Computed values

an isolated pair of neutral As and Mo atoms, lowest electronic state found; scalar-relativistic r2SCAN; splitting between the two lowest-energy electron configurations found (R = 1.4 Å) 0.55 eV
amorphous indium gallium zinc oxide with an atomic ratio of In:Ga:Zn = 5:1:6, O atom (bonded to 1 In, 1 Ga and 2 Zn; 3.38 Å from the defect) at an O vacancy (charge +2; the missing O was bonded to 2 In and 2 Zn; nearest metals Zn at 2.3 Å, In at 2.4 Å, Zn at 2.5 Å, In at 2.6 Å and Zn at 3.0 Å); r2SCAN meta-GGA (remark: such values missed their lab check; a learned potential made the glass; the sign means little, as η is near 1); electric quadrupole coupling constant C_Q of the O-17 nucleus -2.24 MHz; η (EFG) 0.90